Calculated properties

PBEsol gives Al3Sc (Pm-3m) (L12 structure, under a constant hydrostatic pressure of 4 GPa, in tension along [100], other stresses relaxed, stress and strain counted from the hydrostatic state) a tensile stress (true) at 1% extension of 2.01 GPa, a tensile stress (true) at 2.5% extension of 4.87 GPa, a tensile stress (true) at 5% extension of 9.09 GPa, a tensile stress (true) at 7.5% extension of 12.6 GPa, a tensile stress (true) at 10% extension of 15.2 GPa and a tensile stress (true) at 12.5% extension of 16.6 GPa.